compound & symmetry & theory & result \\
\hline
TlKRb$_{2}$Cl$_{4}$ & #10 & HSE06 & density 3.292 g/cm³; nearest-neighbor distance averaged over all atoms 3.245 Å; unit cell dimension a 8.009 Å; cell length b 4.630 Å; cell length c 8.023 Å; angle β between the conventional lattice vectors a and c 109.4 degrees \\
HfBaAs$_{2}$O$_{8}$ & #12 & HSE06 & density 5.094 g/cm³; nearest-neighbor distance averaged over all atoms 1.800 Å; unit cell dimension a 8.729 Å; cell length b 5.563 Å; cell length c 7.980 Å; angle β between the conventional lattice vectors a and c 92.67 degrees \\
PdRu$_{7}$ & #229 & r2SCAN & density 12.02 g/cm³; nearest-neighbor distance averaged over all atoms 2.633 Å; unit cell dimension a 6.080 Å; average Ru-site bond length (8 nearest neighbors) 2.633 Å \\
GaAl$_{2}$Sc$_{3}$N$_{6}$ & #156 & r2SCAN & density 3.785 g/cm³; nearest-neighbor distance averaged over all atoms 1.955 Å; unit cell dimension a 3.337 Å; cell length c 15.59 Å; average Al-site bond length (4 nearest neighbors) 1.960 Å \\
La$_{3}$Cs$_{3}$Te$_{5}$S & #8 & r2SCAN & density 4.869 g/cm³; nearest-neighbor distance averaged over all atoms 3.267 Å; unit cell dimension a 8.106 Å; cell length b 14.02 Å; cell length c 9.317 Å; angle β between the conventional lattice vectors a and c 106.9 degrees \\
LiNa$_{3}$Cs$_{2}$SbAs & #6 & HSE06 & density 3.198 g/cm³; nearest-neighbor distance averaged over all atoms 3.130 Å; unit cell dimension a 7.374 Å; cell length b 5.128 Å; cell length c 7.395 Å; angle β between the conventional lattice vectors a and c 90.94 degrees \\
In$_{2}$K$_{3}$I$_{5}$ & #12 & PBEsol & density 3.901 g/cm³; nearest-neighbor distance averaged over all atoms 3.451 Å; unit cell dimension a 16.26 Å; cell length b 4.906 Å; cell length c 12.02 Å; angle β between the conventional lattice vectors a and c 119.4 degrees \\
CuRu & #123 & PBEsol & density 10.91 g/cm³; nearest-neighbor distance averaged over all atoms 2.536 Å; unit cell dimension a 2.536 Å; cell length c 3.897 Å; average Cu-site bond length (12 nearest neighbors) 2.611 Å \\